Task: estimate the r2SCAN+rVV10 result for a bilayer of GaSe-type Ga2SSe (S-Ga-Ga-Se from the bottom) on GaS in AbbA CbbC stacking (stacking listed bottom to top, anions in uppercase, layers strained to a common in-plane lattice constant) (remark: not checked against measurements).
Answer: energy relative to AbbA BaaB stacking 2.48 meV per unit cell, vertical distance between the nearest atomic planes of adjacent layers 3.164 angstrom, out-of-plane potential difference (top minus bottom, in vacuum) 214.9 mV, in-plane rigid-layer mode frequency 15.5 cm-1, layer-breathing mode (LBM) frequency for rigid layers 27.3 cm-1 and interlayer electron transfer (bottom to top) 0.01 ×10¹² cm⁻²

Task: estimate the rev-vdW-DF2 result for an antiparallel bilayer of GaSe-type AlS midway between AbbA BaaB and AbbA CbbC stacking (sites lettered from the bottom, anions in capitals) (remark: not checked against measurements).
Answer: energy relative to AbbA BaaB stacking 12.59 meV per unit cell and vertical distance between the nearest atomic planes of adjacent layers 3.277 angstrom